First-principles data

* (001)-oriented polar orthorhombic HfO2 (space group Pca2_1) between short-circuited oxygen-terminated IrO2(100) electrodes, 8 cation planes thick, rutile IrO2 strained to fit the film, abrupt single-domain model, polarization counted from cubic fluorite, polarized from bottom to top, with one O moved from the film's outermost layer into the electrode at the bottom interface, one per 79 Å², neutral cell, planes counted from the interface that the polarization points away from: r²SCAN+rVV10 (remark: not checked against measurements; the electrode is strained by up to 5.1%; the film became distorted at an interface) defect-induced band shift in cation layer 1 with respect to the Fermi level -0.17 eV, defect-induced band shift in cation layer 2 with respect to the Fermi level -0.29 eV, defect-induced band shift in cation layer 3 with respect to the Fermi level -0.22 eV, defect-induced band shift in cation layer 4 with respect to the Fermi level -0.15 eV, defect-induced band shift in cation layer 5 with respect to the Fermi level -0.12 eV, defect-induced band shift in cation layer 6 with respect to the Fermi level -0.08 eV